| Compound | Space group | System | Theory | Result |
|---|---|---|---|---|
| Mg2ZnS3 | Cc, No. 9 | Li_Mg defect, site 4a at 0 0.08 0, in the growth that favours it most | r²SCAN with HSE06 band edges | formation energy with Fermi level at valence band top (charge +1) 1.03 eV; formation energy with Fermi level at valence band top (charge 0) 1.10 eV; formation energy with Fermi level at valence band top (charge -1) 2.13 eV |
| CaSn2F6(011) surface | P-1, No. 2 | SnF termination above F, F and CaF | r²SCAN+rVV10 | surface energy 0.36 J/m2 |